| crystal | space group | case | theory | remark | surface energy γ [J m-2] |
|---|---|---|---|---|---|
| La₃CBi | Pnma | (0 1 0) surface | DFT-r2SCAN | - | 0.77 |
| bilayer ruthenate Ca₃Ru₂O₇ | - | (1 0 0) surface | r²SCAN+rVV10 | - | 1.04 |
| Ni₃P | Pnma | (0 0 1) surface, spin polarization neglected | r²SCAN+rVV10 | - | 2.15 |
| CsTh₂Te₃ | P3̄m1 | (011̄2) surface | DFT-PBEsol | - | 0.40 |
| PbCu₁₆Hg₈Si₇Te₃₂ | P4̄2m | (0 0 1) surface | DFT-r2SCAN | - | 0.40 |
| CaLaGe3 | Cmcm | (170) surface | DFT-PBEsol | - | 0.69 |
| Ru9Zn6GeSb8 | Fm-3m | (210) surface | r²SCAN+rVV10 | - | 1.89 |
| Li3CuHgZnSnSiS8 | P1 | (1-10) surface | DFT-r2SCAN | may be polar | 0.35 |
| C49 TiSi₂ | - | (1 3 1) surface | DFT-r2SCAN | - | 1.64 |
| Sc6Ta2C7 | C2/m | (021) surface | DFT-r2SCAN | - | 1.81 |
| Mg2CdP2 | I-42d | (111) surface | DFT-r2SCAN | - | 0.66 |
| cinnabar-type HgTe | - | (112̄2) surface | r²SCAN+rVV10 | - | 0.38 |
| FeVO₄ | Cmcm | (0 1 1) surface | DFT-r2SCAN | - | 0.52 |
| La6AgSb5 | Cmcm | (111) surface | DFT-r2SCAN | - | 0.55 |
| Ti₂Co₂GeTe | I4̄2d | (1 1 0) surface, spin polarization neglected | DFT-r2SCAN | - | 1.94 |
| Ca₃Cu₄Zn₄ | I4̄3m | (1 1 0) surface | DFT-r2SCAN | - | 1.06 |